Task: estimate the r2SCAN result for Ni2Ga2Al (P-3m1) (+0.5% biaxial strain in the (0001) plane).
Answer: strain perpendicular to the (0001) plane -0.192 %